Within HSE06 (relaxed in HSE06) + transition-state theory with r2SCAN prefactors, an O vacancy in amorphous In-Ga-Zn oxide (In:Ga:Zn = 1:3:6) (154-atom sample no. 8) (remark: a learned potential made the glass; not checked against measurements) is found to have an Arrhenius E_a of defect diffusivity D, charge +2, 100–400 °C of 1.10 eV and a log10 of the diffusion prefactor in cm²/s (charge +2, 100 to 400 °C) of -1.5.
Within HSE06 (relaxed in HSE06) + transition-state theory with r2SCAN prefactors, an O vacancy in amorphous InGaZnO4 (168-atom sample no. 1) (remark: a learned potential made the glass; not checked against measurements; the highest saddle's energy is only estimated) is found to have an Arrhenius E_a of defect diffusivity D, charge +2, 100–400 °C of 1.60 eV and a log10 of the diffusion prefactor in cm²/s (charge +2, 100 to 400 °C) of -1.3.
Within HSE06 (relaxed in HSE06) + transition-state theory with r2SCAN prefactors, an O vacancy in amorphous In-Zn oxide (In:Zn = 1:5) (150-atom sample no. 5) (remark: a learned potential made the glass; not checked against measurements; the highest saddle's energy is only estimated) is found to have an Arrhenius E_a of defect diffusivity D, charge +2, 100–400 °C of 1.35 eV and a log10 of the diffusion prefactor in cm²/s (charge +2, 100 to 400 °C) of -0.5.
Within HSE06 (relaxed in HSE06) + transition-state theory with r2SCAN prefactors, O-site vacancy in 1:2 Ga:Zn amorphous oxide (cation atomic ratio) (156-atom sample no. 2) (remark: a learned potential made the glass; not checked against measurements; corrected for the glass's own relaxation) is found to have an Arrhenius E_a of defect diffusivity D, charge +2, 100–400 °C of 1.85 eV and a log10 of the diffusion prefactor in cm²/s (charge +2, 100 to 400 °C) of -2.2.
Within HSE06 (relaxed in HSE06) + transition-state theory with r2SCAN prefactors, interstitial H in amorphous In-Ga-Zn oxide (In:Ga:Zn = 1:2:1) (171-atom sample no. 6) (remark: a learned potential made the glass; the activation energy is too high, to judge by measurements) is found to have an Arrhenius E_a of defect diffusivity D, charge +1, 100–400 °C of 1.19 eV and a log10 of the diffusion prefactor in cm²/s (charge +1, 100 to 400 °C) of -1.7.
an O vacancy in amorphous Ga2O3 (180-atom sample no. 4) was studied in r2SCAN + transition-state theory (remark: a learned potential made the glass; not checked against measurements; corrected for the glass's own relaxation; a lower path may be missing), where its Arrhenius E_a of defect diffusivity D, charge +2, 100–400 °C equals 1.52 eV and its log10 of the diffusion prefactor in cm²/s (charge +2, 100 to 400 °C) equals -2.1.
Within HSE06 + transition-state theory with r2SCAN prefactors, interstitial H in amorphous In-Ga oxide (In:Ga = 2:1) (180-atom sample no. 2) (remark: a learned potential made the glass; the activation energy is too high, to judge by measurements) is found to have an Arrhenius E_a of defect diffusivity D, charge +1, 100–400 °C of 1.12 eV and a log10 of the diffusion prefactor in cm²/s (charge +1, 100 to 400 °C) of -1.6.
interstitial H in amorphous In-Ga oxide (In:Ga = 1:5) (180-atom sample no. 5) was studied in DD-PBE0 + transition-state theory with r2SCAN prefactors (remark: a learned potential made the glass; the activation energy is too high, to judge by measurements), where its Arrhenius E_a of defect diffusivity D, charge +1, 100–400 °C equals 1.28 eV and its log10 of the diffusion prefactor in cm²/s (charge +1, 100 to 400 °C) equals -1.1.
Within HSE06 (relaxed in HSE06) + transition-state theory with r2SCAN prefactors, H at an interstitial site in amorphous In-Ga-Zn oxide (In:Ga:Zn = 1:4:1 at. ratio) (mean over samples) (remark: a learned potential made the glass; the activation energy is too high, to judge by measurements) is found to have an Arrhenius E_a of defect diffusivity D, charge +1, 100–400 °C of 1.39 eV.
an O vacancy in amorphous In-Ga-Zn oxide (In:Ga:Zn = 4:2:3) (mean over samples) was studied in HISS + transition-state theory with r2SCAN prefactors (remark: a learned potential made the glass; not checked against measurements), where its Arrhenius E_a of defect diffusivity D, charge +2, 100–400 °C equals 1.57 eV.
H at an interstitial site in amorphous In-Ga-Zn oxide (In:Ga:Zn = 2:1:3 at. ratio) (162-atom sample no. 7) was studied in HISS + transition-state theory with r2SCAN prefactors (remark: a learned potential made the glass; the activation energy is too high, to judge by measurements; the highest saddle's energy is only estimated), where its Arrhenius E_a of defect diffusivity D, charge +1, 100–400 °C equals 1.28 eV and its log10 of the diffusion prefactor in cm²/s (charge +1, 100 to 400 °C) equals -1.5.
H interstitial in amorphous In-Zn-O (In:Zn = 1:3) (153-atom sample no. 4) was studied in HISS + transition-state theory with r2SCAN prefactors (remark: a learned potential made the glass; the activation energy is too high, to judge by measurements; the highest saddle's energy is only estimated), where its Arrhenius E_a of defect diffusivity D, charge +1, 100–400 °C equals 1.11 eV and its log10 of the diffusion prefactor in cm²/s (charge +1, 100 to 400 °C) equals -0.8.
O-site vacancy in 3:1 In:Ga amorphous oxide (cation atomic ratio) (180-atom sample no. 3) was studied in DD-PBE0 + transition-state theory with r2SCAN prefactors (remark: a learned potential made the glass; not checked against measurements), where its Arrhenius E_a of defect diffusivity D, charge +2, 100–400 °C equals 1.27 eV and its log10 of the diffusion prefactor in cm²/s (charge +2, 100 to 400 °C) equals -1.3.
Within r2SCAN + transition-state theory, H interstitial in amorphous Ga-Zn-O (Ga:Zn = 1:1) (162-atom sample no. 2) (remark: a learned potential made the glass; the activation energy is too high, to judge by measurements) is found to have an Arrhenius E_a of defect diffusivity D, charge +1, 100–400 °C of 1.10 eV and a log10 of the diffusion prefactor in cm²/s (charge +1, 100 to 400 °C) of -1.2.
Within HISS + transition-state theory with r2SCAN prefactors, O vacancy in amorphous In–Ga–Zn–O with a cation ratio In:Ga:Zn of 5:1:3 (168-atom sample no. 2) (remark: a learned potential made the glass; not checked against measurements; the highest saddle's energy is only estimated; corrected for the glass's own relaxation) is found to have an Arrhenius E_a of defect diffusivity D, charge +2, 100–400 °C of 1.32 eV and a log10 of the diffusion prefactor in cm²/s (charge +2, 100 to 400 °C) of -1.6.
O vacancy in amorphous In–Ga–Zn–O with a cation ratio In:Ga:Zn of 4:1:1 (174-atom sample no. 3) was studied in HSE06 + transition-state theory with r2SCAN prefactors (remark: a learned potential made the glass; not checked against measurements), where its Arrhenius E_a of defect diffusivity D, charge +2, 100–400 °C equals 1.00 eV and its log10 of the diffusion prefactor in cm²/s (charge +2, 100 to 400 °C) equals -2.3.
H at an interstitial site in amorphous In-Ga-Zn oxide (In:Ga:Zn = 1:1:4 at. ratio) (156-atom sample no. 6) was studied in HSE06 + transition-state theory with r2SCAN prefactors (remark: a learned potential made the glass; the activation energy is too high, to judge by measurements), where its Arrhenius E_a of defect diffusivity D, charge +1, 100–400 °C equals 1.21 eV and its log10 of the diffusion prefactor in cm²/s (charge +1, 100 to 400 °C) equals -0.8.
O vacancy in amorphous In–Ga–Zn–O with a cation ratio In:Ga:Zn of 5:1:6 (162-atom sample no. 6) was studied in DD-PBE0 + transition-state theory with r2SCAN prefactors (remark: a learned potential made the glass; not checked against measurements), where its Arrhenius E_a of defect diffusivity D, charge +2, 100–400 °C equals 0.86 eV and its log10 of the diffusion prefactor in cm²/s (charge +2, 100 to 400 °C) equals -1.8.
O-site vacancy in 1:1 In:Ga amorphous oxide (cation atomic ratio) (180-atom sample no. 4) was studied in HSE06 + transition-state theory with r2SCAN prefactors (remark: a learned potential made the glass; not checked against measurements; corrected for the glass's own relaxation), where its Arrhenius E_a of defect diffusivity D, charge +2, 100–400 °C equals 1.57 eV and its log10 of the diffusion prefactor in cm²/s (charge +2, 100 to 400 °C) equals -1.1.
Within DD-PBE0 + transition-state theory with r2SCAN prefactors, O-site vacancy in 2:1 Ga:Zn amorphous oxide (cation atomic ratio) (168-atom sample no. 2) (remark: a learned potential made the glass; not checked against measurements) is found to have an Arrhenius E_a of defect diffusivity D, charge +2, 100–400 °C of 1.78 eV and a log10 of the diffusion prefactor in cm²/s (charge +2, 100 to 400 °C) of 0.1.
Within DD-PBE0 + transition-state theory with r2SCAN prefactors, an O vacancy in amorphous In-Ga-Zn oxide (In:Ga:Zn = 1:1:2) (162-atom sample no. 6) (remark: a learned potential made the glass; not checked against measurements) is found to have an Arrhenius E_a of defect diffusivity D, charge +2, 100–400 °C of 1.06 eV and a log10 of the diffusion prefactor in cm²/s (charge +2, 100 to 400 °C) of -1.5.
an O vacancy in amorphous In-Ga-Zn oxide (In:Ga:Zn = 2:3:1) (174-atom sample no. 5) was studied in HSE06 + transition-state theory with r2SCAN prefactors (remark: a learned potential made the glass; not checked against measurements), where its Arrhenius E_a of defect diffusivity D, charge +2, 100–400 °C equals 1.39 eV and its log10 of the diffusion prefactor in cm²/s (charge +2, 100 to 400 °C) equals -2.1.
Within HSE06 + transition-state theory with r2SCAN prefactors, H at an interstitial site in amorphous In-Ga-Zn oxide (In:Ga:Zn = 3:1:1 at. ratio) (168-atom sample no. 5) (remark: a learned potential made the glass; the activation energy is too high, to judge by measurements) is found to have an Arrhenius E_a of defect diffusivity D, charge +1, 100–400 °C of 1.30 eV and a log10 of the diffusion prefactor in cm²/s (charge +1, 100 to 400 °C) of -0.6.
Within HSE06 (relaxed in HSE06) + transition-state theory with r2SCAN prefactors, H at an interstitial site in amorphous In-Ga-Zn oxide (In:Ga:Zn = 1:3:2 at. ratio) (168-atom sample no. 4) (remark: a learned potential made the glass; the activation energy is too high, to judge by measurements) is found to have an Arrhenius E_a of defect diffusivity D, charge +1, 100–400 °C of 1.26 eV and a log10 of the diffusion prefactor in cm²/s (charge +1, 100 to 400 °C) of -1.4.